Computed values

Crystal & Space group & Theory & Result \\
\hline
Zn$_2$Mg$_2$Sc$_3$ & C2/m & r2SCAN meta-GGA & elastic stiffness constant C$_{11}$ 132 GPa; elastic stiffness constant C$_{12}$ 29.3 GPa; elastic stiffness constant C$_{13}$ 26.6 GPa; elastic stiffness constant C$_{22}$ 113 GPa; elastic stiffness constant C$_{23}$ 44.6 GPa; elastic stiffness constant C$_{33}$ 105 GPa \\
PS & P2$_1$/c & r2SCAN+rVV10 & elastic stiffness constant C$_{46}$ -0.6 GPa \\
PdAu2Sb4 & C2/m & r2SCAN meta-GGA & elastic stiffness constant C$_{44}$ 24.1 GPa; elastic stiffness constant C$_{55}$ 24.4 GPa; elastic stiffness constant C$_{66}$ 31.3 GPa; elastic stiffness constant C$_{15}$ 6.4 GPa; elastic stiffness constant C$_{25}$ 1.1 GPa; elastic stiffness constant C$_{35}$ -7.1 GPa \\
WNa$_3$KO$_5$ & C2/m & r2SCAN meta-GGA & elastic stiffness constant C$_{11}$ 93.3 GPa; elastic stiffness constant C$_{12}$ 39.7 GPa; elastic stiffness constant C$_{13}$ 30.8 GPa; elastic stiffness constant C$_{22}$ 78.6 GPa; elastic stiffness constant C$_{23}$ 45.5 GPa; elastic stiffness constant C$_{33}$ 88.4 GPa \\